Simulation summary

| compound | symmetry | case | theory | vacuum work function [eV] |
|---|---|---|---|---|
| Sc3Cd | P63/mmc | (0001) surface, 15.6 Å film | WC | 3.72 |
| Al2Cu (010) surface | #63 | 5.8 Å thick film | PBE+D3 | 4.43 |